* nickel monosilicide (NiSi) (Pnma, No. 62), substitutional S on the Si site: LAK + defect scattering theory (remark: not checked against measurements) Δρ$_0$,avg/c in the dilute limit 16.3 μΩ cm per at.%
* amorphous InGaZnO4 of low density (4.75 g/cm³), Ga atom (neighbours O at 1.86, 1.87, 1.88 and 1.88 Å; nearest metal Ga at 2.68 Å; 2.51 Å from the defect) at an O vacancy (charge +2; the missing O was bonded to 2 Ga and 1 Zn; nearest metals Ga at 2.5 Å, Ga at 2.9 Å, Zn at 3.0 Å, Ga at 3.6 Å and In at 3.8 Å): HSE06 ΔSCF on r²SCAN geometries (remark: not checked against measurements; a learned potential made the glass; without the cell's charged background, about 0.2 eV higher per unit of positive charge) Ga 2p XPS binding energy shift vs. the mean over Ga atoms in the defect-free film 0.85 eV